DFT results

Calculations on the Cl + Sb system (two neutral atoms in free space) (lowest electronic state found, head-on collision, by centre-of-mass energy) with scalar-relativistic MP2 (remark: not checked against measurements) yield an apsis of the collision at 1000 eV of 0.587 Å. With r2SCAN ΔSCF on r2SCAN+rVV10 geometries, we obtain for an N atom (in C4H12N2Si; bonded to 2 C and Si) of the adsorbed product of the step O-SiH(NMe2)2* + H → O-Si(NMe2)2* + H2 (earlier: SiH(NMe2)3 binds at O-H and loses NMe2 as HNMe2) on α-cristobalite SiO2(101) surface with 4.9 single silanol groups per nm² (coverage 0.61 per nm²) (remark: its lab check passed, but had no case like this; the product may have lower forms) a N 1s BE (vs. E_vac of the adsorbate-free surface, one-point calibration to experiment) of 404.13 eV. Calculations on rutile-phase TiO2 containing 1 Al and 1 Ta in place of Ti atoms per 8 formula units (lowest arrangement found, (110) film clamped to the lattice of IrO2, space group Cm) with r2SCAN+rVV10 (remark: not checked against measurements; for one orientation of the dopants) yield an effective coordination number of Al of 5.9, a max. Al displacement from ideal site of 0.08 Å, a mean distance between tantalum and its coordinating neighbours of 1.984 Å, a shortest nearest-neighbour bond length at Ta sites of 1.914 Å, an effective coordination number of Ta of 5.8 and a max. Ta displacement from ideal site of 0.10 Å. Calculations on the aqueous equilibrium [Mn(H2O)6]²⁺ + SO4²⁻ ⇌ [Mn(SO4)(H2O)5] + H2O (ligand, in any protonation state: sulfate) with r2SCAN-D4/SMD//B3LYP-D4 with 12 explicit outer waters (remark: the same calculation in ωB97M-V/SMD missed its lab check; the method's mean absolute error on like measurements is 1.9 log units) yield a log stability constant (log₁₀ K) at 25 °C of 4.4. With LAK on r2SCAN geometries, we obtain for an O atom (bonded to 2 Ga and 1 Zn; to 3 Ga and 1 Zn without the defect; 3.55 Å from the defect) at an O vacancy (charge +2; the missing O was bonded to 1 Ga and 2 Zn; nearest metals Ga at 1.8 Å, Zn at 2.6 Å, Zn at 3.0 Å, Zn at 3.3 Å and Zn at 3.5 Å) in amorphous oxide with a metal composition of In:Ga:Zn = 1:3:6 (remark: such values missed their lab check; a learned potential made the glass; includes a lasting rearrangement of the glass) a C_Q (e²qQ/h) of ¹⁷O of 3.03 MHz. With LAK on r2SCAN geometries, we obtain for a Zn atom (bonded to 3 O; 3.68 Å from the defect) at interstitial H (charge +1; as a hydroxyl; nearest metals Zn at 2.5 Å, Ga at 2.6 Å, Zn at 2.6 Å, In at 2.6 Å and In at 2.8 Å) in low-density amorphous structure of InGaZnO4 at 4.75 grams per cubic centimetre (remark: such values missed their lab check; a learned potential made the glass) a zinc-67 quadrupolar coupling C_Q of 51.6 MHz. Calculations on SiH4 adsorbed on a bare InP(110) slab (coverage 0.68 per nm², intact) with HSE06-D3//r2SCAN+rVV10 (remark: the same calculation in r2SCAN+rVV10 missed its lab check) yield an E_slab+ads − E_slab − E_ads,free of -0.46 eV. With RPBE//rev-vdW-DF2, we obtain for the CH2F2/Ir(211) adsorption system (remark: the same calculation in rev-vdW-DF2 missed its lab check) a chemisorption or physisorption energy (negative if bound) of 0.11 eV and a formation energy referenced to gas-phase HF, CH4 and H2 of 2.02 eV. With RPBE ΔSCF on r2SCAN+rVV10 geometries, we obtain for an O atom (bonded to O, and to Ru of the surface) of intact adsorbed O3 on (2×2)-O_hcp/Ru(0001) at θ_O = 0.25 (coverage 0.99 per nm²) (remark: at best metastable, as a reacted form is lower) an O 1s core-level binding energy (CLBE, Fermi-level reference, aligned to one measured peak) of 530.92 eV. With HSE06 on r2SCAN+rVV10 geometries, we obtain for the AbA BcB CbC BcB polytype of 4-layer MoSe2 (sites lettered from the bottom, anions in capitals) (remark: not checked against measurements) a share of the CBM partial charge density in layer 1 from the bottom of 15 %, a share of the CBM partial charge density in layer 2 from the bottom of 34 %, a share of the CBM partial charge density in layer 3 from the bottom of 37 % and a share of the CBM partial charge density in layer 4 from the bottom of 15 %. With transition-state theory on r2SCAN+rVV10, we obtain for bis(cyclopentadienyl)ruthenium adsorbed on a full inhibitor layer of aniline (bound by aniline → C6H6N* + ½ H2; 5.4 per nm²) on clean Cu(111) surface (1.48 nm² cell) (remark: not checked against measurements; with estimated vibrations) an Arrhenius activation energy of molecular desorption at 250 °C of 0.35 eV, a log10(ν_des / s⁻¹) for desorption of the intact molecule at 250 °C of 16.3, a log10 of the molecular desorption rate constant in s⁻¹ at 150 °C of 12.2 and a log10 of the molecular desorption rate constant in s⁻¹ at 250 °C of 13.0. With harmonic transition-state theory on optB88-vdW//rev-vdW-DF2, we obtain for the reaction SiH3OC(CF3)(CHC(CF3)(O))* → SiH2OC(CF3)(CHC(CF3)(O))* + H* on Rh(211) (remark: the same calculation in rev-vdW-DF2 missed its lab check on barriers; a much lower path may exist; it probably has a faster way to split; no saddle was found on the path; further bonds break past the saddle) a log10 k_fwd (s⁻¹) at 200 °C of -7.0, a log10 k_fwd (s⁻¹) at 300 °C of -3.1, a log10 k_fwd (s⁻¹) at 400 °C of -0.4, a log10 of the reverse reaction rate per site in s⁻¹ at unit coverages and 300 °C of -12.9 and a log₁₀ of the surface reaction probability per collision from the gas phase at 300 °C of -0.5. With PBE0-D3(BJ)//ωB97X-D3(BJ), we obtain for the gas-phase dissociative electron attachment e⁻ + RhH(CO) → Rh(CO) + H⁻ (remark: not checked against measurements) a thermochemical onset at 0 K of 2.12 eV. With LDA on r2SCAN+rVV10 geometries, we obtain for a shorted capacitor of wurtzite AlN (0001) between W(110) electrodes (12 cation planes thick, bcc W strained to fit the film, abrupt single-domain model) (remark: the same calculation in r2SCAN+rVV10 missed its lab check; includes any change in the interface's bonding) a change in electron Schottky barrier height on polarization reversal (P away from minus toward the electrode) of -0.80 eV. Calculations on the gas-phase reaction iPr-dad → CH3CH(CH3)NCHCHNCHCH3 + CH3 (iPr-dad: 1,4-diisopropyl-1,4-diazabutadiene) with r2SCAN+rVV10//PBE0-D3(BJ) yield a molar enthalpy of reaction at 298 K of 248.7 kJ/mol. Calculations on the gas-phase reaction BMe2(dmae) → BMe2 + dmae (dmae: 2-dimethylaminoethoxo) with PBE0-D3(BJ) (remark: not checked against measurements) yield a bond-breaking enthalpy at 298 K of 546.3 kJ/mol and a ΔS of reaction at T = 298 K and p = 1 bar of 235 J/(mol K). With r2SCAN+rVV10, we obtain for the reaction CH3* + H* → CH2* + H2(g) (elimination from an adsorbed fragment; the group's H leaves with the other site's H) at two neighbouring top atoms (Ga-CH3 and Ga-H) on H-terminated GaN(0001) apart from the reaction site (H on three top atoms in four, 1.05 nm² cell) (remark: not checked against measurements) an activation energy of 2.40 eV and an Eb,rev referenced to the adsorbed products of 0.55 eV. With r2SCAN with a full core hole, we obtain for an O atom (of a hydroxyl; neighbours Ga at 1.97 Å (which has 5 O), Zn at 2.10 Å (4 O), Zn at 2.21 Å (4 O); H at 0.971 Å; 0.97 Å from the defect) at interstitial H (charge +1; as a hydroxyl; nearest metals Ga at 2.3 Å, Zn at 2.4 Å, Zn at 2.5 Å, Zn at 2.6 Å and In at 3.1 Å) in amorphous oxide with a metal composition of In:Ga:Zn = 1:1:2 (1 eV broadening, energy scale calibrated to ZnO's measured peak) (remark: such values missed their lab check; a learned potential made the glass) an O K-edge XANES onset energy at σ = 0.25 Mb of 533.56 eV, an O K-edge XAS centroid (528–548 eV) of 539.19 eV, a X-ray absorption peak energy Ep (O K edge, 1st of 3 peaks) of 535.4 eV, a position of the 2nd of 3 oxygen K-edge absorption peaks of 539.0 eV and an E_peak (O K-edge absorption, peak 3 of 3) of 542.3 eV. Calculations on a surface Si atom (bonded to 3 Co and 3 Si, and to N of the adsorbate; 0.1 Å below the adsorbate-free surface's top heavy atom) beside intact adsorbed NH2 on bare CoSi2(111), ending in a Si-Co-Si trilayer (coverage 0.91 per nm²) with r2SCAN on r2SCAN+rVV10 geometries yield a net Bader charge of the silicon atom in the ground state of 1.13 e and a net Bader charge of the core-ionized silicon atom, core-hole charge included of 0.27 e. With DFT-r2SCAN, we obtain for the 12 non-hydroxyl O atoms (those within 4 Å of the defect) at interstitial H (charge +1; as a hydroxyl; nearest metals Zn at 2.3 Å, Zn at 2.6 Å, Zn at 2.7 Å, In at 2.8 Å and In at 2.8 Å) in amorphous oxide with a metal composition of In:Ga:Zn = 4:2:3 (remark: not checked against measurements; a learned potential made the glass; without the cell's charged background, about 0.2 eV higher per unit of positive charge) a mean O 1s binding energy shift in the initial-state approximation, relative to the same atoms without the defect of 0.14 eV. With rev-vdW-DF2//r2SCAN+rVV10, we obtain for the reaction O-H* + Ru(EtCp)2 → O-Ru(EtCp)* + EtCpH (Ru(EtCp)2 = bis(ethylcyclopentadienyl)ruthenium) on OH-functionalized 4H-SiC(0001) with one group on each top-layer Si atom (0.98 nm² cell) (remark: not checked against measurements; on the hexagonally stacked one of this polytype's two terraces) a ΔEr for non-interacting reactants going to non-interacting products of 1.56 eV. Calculations on dissociative electron ionisation of an isolated SnF4(AsH3) molecule into SnF4⁺, neutral AsH3 and 2 outgoing electrons with ωB97M-V//ωB97X-D3(BJ) (remark: not checked against measurements) yield a thermochemical onset at 0 K of 14.44 eV. Calculations on the reaction Si-N + HBr → Si-Br + H-N of one molecule with one Si-N bond in glassy Si2N2O (at one 1.73 Å bond picked for a low transition state, with the attacked Si bonded to 1 O and 3 N, and the leaving N to 3 Si at angles of 93° and 156° to the bond) with r2SCAN+rVV10 (remark: this method missed its lab check on reaction energies; a learned potential made the glass; the attacked bond doesn't fully break) yield a Gibbs free energy of reaction at 25 °C with each gas at 1 bar of 0.94 eV, a Gibbs free energy of reaction at 400 °C with each gas at 1 bar of 1.57 eV and a Gibbs free energy of reaction at 900 °C with each gas at 1 bar of 2.38 eV. Calculations on the gas-phase reaction HfI4 + SiH3OSiOSiH3 → Hf(SiI(OSiH3)2)I3 (second reactant: a molecular model of a twofold Si, which is a silylene; surface modeled: silica) with ωB97X-D3(BJ) yield a Hf–I interatomic distance for the bond that reacts in the first reactant of 2.64 Å, a Mayer bond index for the Hf-I bond that reacts in the first reactant of 1.26 and a Hf Hirshfeld charge (first reactant) of 0.39 e. Calculations on Ru substituting for Zr (Ru_Zr) in monoclinic zirconium oxide [P21/c, No. 14] (net spin 2 μB at charge 0 and 1 μB at charge -1) with DFT-HSE06 (remark: the host also self-traps holes; from an extrapolated curve; such barriers missed their lab check, and real ones can be far lower) yield a hole capture barrier Eb (classical, CCD, initial charge state q = -1) of 1.21 eV. Calculations on Al(CH3)3 adsorbed on Al-terminated θ-CuAl2(001) precovered with 1.6 hfac per nm² (1.83 nm² cell, hfac: hexafluoroacetylacetonate) with rev-vdW-DF2 (remark: this method missed its lab check on clean surfaces; the surface itself rearranges; the clean surface's cell may differ in width) yield a change in adsorbate binding energy from the clean surface (positive = weakened, negative = strengthened) of 0.06 eV. With HSE06 (relaxed in HSE06), we obtain for N on O's site in amorphous In-Ga oxide (In:Ga = 3:1) (at an O site originally bonded to In at 2.13 Å, In at 2.21 Å, In at 2.31 Å, In at 2.64 Å) (remark: a learned potential made the glass; not checked against measurements, and a related check on crystals missed; one site in one model) a donor ionization energy (1+/0) of 0.80 eV, a (0/1−) CTL below the CBM of 0.25 eV, a (1+/1−) CTL above the VBM of 1.80 eV, a (1+/0) CTL above the VBM of 1.53 eV and an acceptor ionization energy (0/1−) of 2.07 eV. With DFT-r2SCAN, we obtain for Ti self-diffusion along the (10-11)[1-210] symmetric tilt grain boundary in hcp Ti (remark: this method missed its lab check; not relaxed in its magnetic state) a migration activation energy of Ti monovacancies along [10-1-2] of 1.23 eV. With r2SCAN+rVV10, we obtain for pseudomorphic Ir/Hf(0001) (3 monolayers) (remark: the slab's magnetism may be an artefact) a Φ of 4.95 eV, a shortest adlayer–Hf(substrate) interatomic distance, first adlayer of 2.70 Å, a surface-layer spin moment per atom, magnitude, from Hirshfeld analysis of 1.12 Bohr magnetons and a d-band centre of the outermost atomic layer, referenced to the Fermi energy of -1.90 eV. With transition-state theory on rev-vdW-DF2//r2SCAN+rVV10, we obtain for MoOCl4 adsorbed on a full inhibitor layer of butanal (bound by butanal → C4H7O* + ½ H2; 4.0 per nm²), less one molecule per cell, on clean W(110) surface (1.48 nm² cell) (remark: not checked against measurements; with estimated vibrations) an Arrhenius activation energy of molecular desorption at 400 °C of 3.10 eV, a log10 of the molecular desorption rate constant in s⁻¹ at 250 °C of -11.9, a log10 of the molecular desorption rate constant in s⁻¹ at 400 °C of -5.2 and a log10 of the molecular desorption rate constant in s⁻¹ at 550 °C of -1.0. Calculations on an O atom (bonded to 2 In, 1 Ga and 1 Zn; 3.49 Å from the defect) at interstitial H (charge +1; as a hydroxyl; nearest metals In at 2.3 Å, Ga at 2.6 Å, In at 2.6 Å, In at 2.7 Å and Ga at 2.9 Å) in amorphous oxide with a metal composition of In:Ga:Zn = 2:2:1 with HSE06 on r2SCAN geometries (remark: such values missed their lab check; a learned potential made the glass; the sign means little, as η is near 1) yield a C_Q (e²qQ/h) of ¹⁷O of -1.95 MHz. With B2GP-PLYP-D3(BJ)//ωB97X-D3(BJ), we obtain for the gas-phase DEA reaction GeCl2 + e⁻ → GeCl⁻ + Cl (remark: not checked against measurements) a thermochemical onset at 0 K of 2.80 eV.